DFT results

monoclinic Cu$_2$InAlO$_4$ [C2/m, No. 12], (010) surface, thickness t = 4.6 Å | vdW-DF-C09 | electron affinity: 4.45 eV